* Mo-on-Mo(321) thermal ALD with a Mo(C5H5)(allyl)(CO)2 dose ahead of each HCOOH dose, doses: 10 Pa for 2 s then 100 Pa for 10 s, with 5 s purges: a mean-field microkinetic model on rev-vdW-DF2 (worse than guessing on published processes) (remark: this model missed its lab check; every site acts as a step edge in the model; the precursor already loosens a ligand as it lands; the model has no sink for the precursor's carbon, so any that stays limits growth; saturation is unsure, as dense layers rebuild the surface; rests on which adsorbates are assumed to crowd each other; the precursor may go on decomposing, so the real window may end far lower; the film may be impure) lowest temperature of the ALD window (scanned from 50 to 400 °C) 325 °C
* Ru growth on Ru(0001) by thermal ALD with alternating pulses of Ru(acac)3 and HCOOH, doses: 10 Pa for 2 s then 100 Pa for 10 s, with 5 s purges, acac: acetylacetonate: a mean-field microkinetic model on r2SCAN+rVV10//rev-vdW-DF2 (worse than guessing on published processes) (remark: this model missed its lab check; the model has no sink for the precursor's carbon, so any that stays limits growth) lowest temperature of the ALD window (scanned from 50 to 400 °C) 400 °C
* thermal ALD of Rh on Rh(211) from [RhCl(PF3)2]2, then O3, then H2, doses: 10 Pa for 2 s then 100 Pa for 10 s then 100 Pa for 10 s, with 5 s purges: a mean-field microkinetic model on rev-vdW-DF2 (worse than guessing on published processes) (remark: this model missed its lab check; every site acts as a step edge in the model; the film may be impure; by-products leave only because the model's crowding weakens their binding) lowest temperature of the ALD window (scanned from 50 to 400 °C) 50 °C, highest temperature of the ALD window (scanned from 50 to 400 °C) 350 °C